crystal; symmetry; case; method; remark; V/N [Å^3/atom]
Al2 O6 Sr1 Ti1; #155; at p = 12 GPa; GGA-PBEsol; -; 9.4
Br1 Cl1 Cs2 I4 Sn1; #107; +1.5% isotropic strain within the (001) plane; GGA-PBEsol; -; 40.8
K1 O6 Sc1 Ti2; #38; -; MACE-MPA-0 (machine-learned potential); -; 12.3
ZrMoN2; C2/m; -0.8% biaxial strain in the (001) plane; PET-MAD-S 1.6 (machine-learned potential); -; 11.2
Hf1 N4 Sc3; #221; +1.5% axial strain in the [001] direction; revPBE; -; 11.8
SrFeNO2; P4/mmm; at 2.5 GPa; SevenNet-l3i5 (machine-learned potential); -; 11.7
B1 Fe2 Sb1; #4; +1.5% isotropic strain within the (001) plane; MACE-MPA-0 (machine-learned potential); -; 14.1
C1 Cr1 N1 Zr1; #160; -; GGA-PBEsol; not the ground state; 10.4
Zr2TaNbSi4; P2/m; +2% biaxial strain in the (100) plane; GGA-PBEsol; -; 17.9
Cd1 Cu2 O4 Sn1; #12; -3.6% isotropic strain within the (100) plane; SevenNet-0+D3(BJ) (machine-learned potential); -; 13.5
trisodium bismuthide; #225; -; PET-OMat-S (machine-learned potential); -; 28.7
Bi2 Ga1 O6 Sc1; #146; -1.5% axial strain in the [0001] direction; MACE-MPA-0 (machine-learned potential); -; 13.3